- Ga2AuTi in P4/mmm: DFT-PBEsol near-Fermi-level density of states (DOS, window half-width ≈ 0.4 eV) 0.472 states/eV per atom
- Pd2AgSn in P4/mmm, Cd substituting for Pd (next to 8 Pd and 4 Sn), 1 in 16: MACE-MPA-0 (machine-learned potential) energy of substitution 0.52 eV